First-principles data

[rev-vdW-DF2] elementary step SiH3N(CH3)2* → SiH2N(CH3)2* + H* on the Ni/Si-terminated NiSi(111) surface precovered by 1.9 Me-amd nm⁻², 1.54 nm² cell, Me-amd: N,N'-dimethylacetamidinate (remark: this method missed its lab check on clean surfaces' barriers; the layer rearranges into a higher form than its reference, and a lower one may exist; an adsorbed state may be short-lived; the search may have missed a lower arrangement of the layer): activation energy from the adsorbed reactant = 0.34 eV
[r2SCAN+rVV10//rev-vdW-DF2] reaction HI* → H* + I* on Mo(110) precovered with 1.7 PhEt per nm², 1.75 nm² cell, PhEt: ethylbenzene (remark: the same calculation in rev-vdW-DF2 missed its lab check on clean surfaces' barriers; the search may have missed a lower arrangement of the layer; the saddle is mainly another motion than the bond's breaking): activation energy from the adsorbed reactant = 0.03 eV, reverse Ea relative to isolated adsorbed products = 2.79 eV
[RPBE//rev-vdW-DF2] decomposition of NiCl2* to NiCl* + Cl* on the Al/Ni termination of NiAl(110) in the presence of preadsorbed aluminum (12.8 atoms/nm²), periodic surface cell of 0.94 square nanometres (remark: it may split as it lands): activation energy from the adsorbed reactant = 0.68 eV
[r2SCAN+rVV10//rev-vdW-DF2] CH2CH(CH2)O(a) → CH2CHCH2(a) + O(a) on the Ir(100) facet (remark: the same calculation in rev-vdW-DF2 missed its lab check): activation energy from the adsorbed reactant = 0.70 eV
[optB88-vdW//rev-vdW-DF2] the reaction Hf(NH)I4* → Hf(HI)NI3* on Hf/N-terminated HfN(100) (remark: the same calculation in rev-vdW-DF2 missed its lab check; the path's real top is probably higher; only an estimate, as no saddle converged): activation energy from the adsorbed reactant = 2.06 eV
[rev-vdW-DF2] N2H4* dissociation to NH2NH* + H* on F/Rh(111) with 11.9 F atoms/nm², periodic surface cell of 1.01 square nanometres (remark: this method missed its lab check on clean surfaces' barriers; a lower path, on which other bonds change too, may exist): activation energy from the adsorbed reactant = 2.41 eV, reverse Ea relative to isolated adsorbed products = 1.22 eV, change in transition-state energy from the clean surface, with both energies relative to the gas = -0.12 eV
[optB88-vdW//rev-vdW-DF2] reaction Ru(CH3)Cp(CO)2* → Ru(CH3)(CO)2* + (Cp)* on Ru(0001) precovered with 6.3 CH3 per nm², periodic surface cell of 1.59 square nanometres (remark: the same calculation in rev-vdW-DF2 missed its lab check on clean surfaces' barriers; the layer rearranges into a higher form than its reference, and a lower one may exist; the search may have missed a lower arrangement of the layer; a lower path may have been missed; only an estimate, as no saddle converged): activation energy from the adsorbed reactant = 1.88 eV, transition-state energy referenced to the vapour-phase reactant = 0.50 eV
[optB88-vdW//rev-vdW-DF2] CH2CCHNH(ads) → CH2CCHN(ads) + H(ads) on Al/Cu-terminated θ-CuAl2(101) (remark: the same calculation in rev-vdW-DF2 missed its lab check): activation energy from the adsorbed reactant = 1.93 eV
[optB88-vdW//rev-vdW-DF2] elementary step CH3CH2CH2* → CH3CHCH2* + H* on the Al/Cu-terminated η2-CuAl(001) surface, with cell axes ordered b < c < a (remark: the same calculation in rev-vdW-DF2 missed its lab check): activation energy from the adsorbed reactant = 1.10 eV
[r2SCAN+rVV10//rev-vdW-DF2] dissociation of Si3H8* into SiH3SiH2* and SiH3* on the Si-terminated CoSi2(111) slab precovered by CO at 3.6 per nm², periodic surface cell of 1.12 square nanometres (remark: the same calculation in rev-vdW-DF2 missed its lab check on clean surfaces' barriers): activation energy from the adsorbed reactant = 0.88 eV, transition-state energy referenced to the vapour-phase reactant = 0.41 eV, change in transition-state energy from the clean surface, with both energies relative to the gas = 0.17 eV
[RPBE//rev-vdW-DF2] reaction CoCp(CO)2* → Co(CO)2* + (Cp)* on Co/Si-terminated CoSi(100) precovered with 1.9 (Cp) per nm², periodic surface cell of 1.56 square nanometres (remark: an adsorbed state may be short-lived; the barrier may be far too high, as the path may not begin at the reactant's lowest pose): activation energy from the adsorbed reactant = 0.91 eV